Computed values

Within r2SCAN+rVV10, Ba2RhBi6 (P-3m1) is found to have a formation energy of -0.55 eV per atom.